Simulation summary

RPBE//rev-vdW-DF2 run on reaction Ir(C2H4)2(acac)* → Ir(C2H4)(acac)* + C2H4* on Ir(100), acac: acetylacetonate (remark: this method puts whole depositions too far uphill) finished: reaction energy relative to isolated adsorbed species, without coadsorbate interactions = -1.39 eV
PBEsol ΔSCF on r2SCAN+rVV10 geometries run on clean β-Si₃N₄(0001) slab, Co atom (bonded to 4 C and Co, and to N and Si of the surface) of intact adsorbed dicobalt hexacarbonyl tert-butylacetylene, areal coverage of 0.67 per square nanometer (remark: not checked against measurements; the surface is metastable, as it has a lower form; partly dissociated, with a bond stretched by over 18%; at best metastable, as a reacted form is lower; a bond of the surface opens; less sure for a transition metal in a compound) finished: core-level Co 2p3/2 binding-energy shift (relative to Co bonded to 5 C and Co in gaseous CCTBA) = -1.56 eV
r2SCAN+rVV10 run on polar orthorhombic (Pca21) ZrO₂ with Pr on 12.5% of the cation sites and compensating vacancies on 3.12% of the O sites, 0 GPa, Zr₂₈Pr₄O₆₂ quasirandom supercell, single configuration (remark: not checked against measurements; the polar phase is strongly distorted; 4f levels left out) finished: calculated band gap Eg (counting any defect levels) = 4.08 eV
harmonic transition-state theory on RPBE//rev-vdW-DF2 run on WOCl₄(ads) → WCl₄(ads) + O(ads) on WSi₂(112) (tetragonal, Si termination, I precoverage 5.6 nm⁻²), simulation cell of 1.24 nm² in the surface plane (remark: the layer has a lower arrangement that the search missed; the barrier may be too high, as the path starts above the reactants' lowest state; the surface itself rearranges; the layer rearranges into a higher form than its reference, and a lower one may exist; may include a further rebuilding of the surface; may be too fast, as any rise to the separated fragments isn't counted) finished: log₁₀ of the reaction probability per gas-surface collision at 300 °C, without blocking by the layer = -24.8
rev-vdW-DF2 run on pristine (110) surface of rutile TiO₂, ordered monolayer of the alcohol C10H5F17O (R-OH → RO* + H*, R = 1H,1H,2H,2H-perfluorodecyl, H* on a surface anion), packing density 2.61 molecules/nm², 1 per supercell (remark: this kind of calculation missed its lab check; sensitive to the slab's thickness) finished: SAM thickness (uncoated surface's top atom to molecules' top atom, H atoms excluded) = 10.2 Å
DFT-r2SCAN run on an extra Co atom in amorphous TeO2, charge +1, mean over cells' lowest sites (remark: this method missed its lab check; a learned potential made the glass; charge or spin leaves the guest in some cells) finished: shortest interatomic distance from Co = 1.87 Å
r2SCAN+rVV10 run on InP(110) at zero adsorbate coverage, etch step PF3(g) → F (on 1 In) + PF2 (on 1 P) (PF3 breaking its P-F bond), lateral cell area of 1.47 nm² (remark: the saddle may be that of another motion) finished: fluorine-phosphorus distance in the transition-state geometry, for the bond that breaks = 2.56 Å, lower bound on the imaginary frequency of the transition state = 53 cm⁻¹
RPBE on r2SCAN geometries run on interstitial P in amorphous Ru₇₂B₂₈, relaxation started from the biggest holes in the network, averaged over sites (remark: not checked against measurements; a learned potential made the glass) finished: solution energy relative to bulk P = -0.73 eV
r2SCAN+rVV10 run on HfO₂(1̄11) (monoclinic, hydroxylated, 2.3 terminal OH + 2.3 bridging OH + 2.3 H₂O per nm²), surface Hf atom (bonded to 6 O, and to O of the adsorbate; 2.0 Å below the adsorbate-free surface's top heavy atom) beside intact adsorbed MoO2Cl2, areal coverage of 0.76 per square nanometer (remark: a bond of the surface opens) finished: minimum Hf–O bond length = 2.00 Å, longest Hf–O bond length = 2.47 Å, Hf(surface)-O(adsorbate) bond distance = 2.20 Å
HSE06-D3(BJ)//r2SCAN+rVV10 run on F-covered amorphous SiO₂ (4.1 F atoms/nm²), etch step (*O)SiF3 + CF3(g) → *O• + SiF3(CF3)(g) (CF3• breaking the last Si-O back bond, from the Si side; once the site has reacted with 2 HF), one Si at the site coordinated before the step to F at 1.56, 1.57 and 1.57 Å and O at 1.60 Å, 1.45 nm² simulation cell (remark: not checked against measurements; one patch of a glass that a learned potential made; one site of one small amorphous model; the surface is metastable, as it has a lower form) finished: reactant adsorption energy before reaction (negative means binding) = -0.13 eV, reaction energy from the separated reactants to the separated products, at the best site found = 2.85 eV
LAK on r2SCAN geometries run on indium gallium oxide (amorphous, 1 In per 1 Ga), O atom (bonded to 2 In and 1 Ga at 1.80 to 2.18 Å), sample 5, generated by quenching, no defect introduced (remark: such values missed their lab check; a learned potential made the glass) finished: ¹⁷O quadrupolar coupling constant C_Q = 4.22 MHz
r2SCAN+rVV10 run on Si₀.₅Ge₀.₅(100) with OH on the Si atom and H on the Ge atom of every dimer, alternating sides along the row, band of the Si-O stretch of OH bonded to Si (mixed with the bend of OH bonded to Si; motion of the slab's own bonds; one mode per cell) at the reacting site after the step O-H* + Hf(NMe2)4 → O-Hf(NMe2)3* + HNMe2, lateral cell size 1.2 nm² (remark: one random arrangement of the alloy; the product may have lower forms) finished: ν̃_harm = 802 cm⁻¹
PBEsol on r2SCAN geometries run on substitutional Ga on the W site in amorphous W₃₉Si₂₃N₃₈, averaged over sites (remark: not checked against measurements; a learned potential made the glass; some hops don't start from their lowest state; some hops end in hardly any well; sites were chosen for an easy hop of the host's atom) finished: migration barrier into a neighboring W vacancy = 0.36 eV, difference in vacancy-mediated diffusion activation energy from W self-diffusion, taken as barrier difference less vacancy binding energy = -1.44 eV
r2SCAN+rVV10 run on HF-exposed fluorinated α-Al₂O₃(0001) (starting surface 15.3 bridging F/nm², HF uptake 5.8 per nm²), lateral cell area of 1.37 nm² (remark: a rebuilt layer, which a real surface needn't reach) finished: mean d(Al–O) of intact back bonds, pre-modification, surface Al receiving 1 added F = 1.919 Å, ⟨d(Al–O)⟩ of the intact back bonds after modification for surface Al bonded to 1 of the added F atoms = 1.903 Å
HSE06 on r2SCAN geometries run on indium zinc oxide (amorphous, 1 In per 1 Zn), O atom (bonded to 3 In; to 4 In without the defect; 3.27 Å from the defect) at interstitial H (charge -1; as a hydroxyl; nearest metals Zn at 2.3 Å, Zn at 2.5 Å, In at 2.8 Å, Zn at 3.3 Å and In at 3.3 Å) (remark: such values missed their lab check; a learned potential made the glass; it may ionize in a larger cell; metals trap two of the electrons, and in HSE06 such forms are almost never as stable as charge +1) finished: ¹⁷O quadrupolar coupling constant C_Q = 4.83 MHz
DFT-r2SCAN run on WC [P6̄m2, no. 187], migration of the B interstitial, kick-out of C by B, highest saddle point for 3D diffusion, B coordinated by 2 C and 2 W finished: partial charge on boron from Bader analysis = 0.58 e, QTAIM atomic basin volume of B = 4.6 Å³